| Compound | Case | Theory | Remark | Binding energy of the Co 2p3/2 photoemission line (zero at the Fermi level, calibrated using one measured line) [eV] |
|---|---|---|---|---|
| clean Co(0001) | surface Co atom (bonded to 9 Co, and to F of the adsorbate; 0.1 Å above the adsorbate-free surface's top heavy atom; one of 5 alike) beside the adsorbed product of the step MoF6 → MoF5* + F*, areal coverage of 1.19 per square nanometer | RPBE ΔSCF on r2SCAN+rVV10 geometries | its lab check passed, but had no case like this; its calibration, in a metal, may not carry over; the product may have lower forms; about the mean of a spin-split line | 778.17 |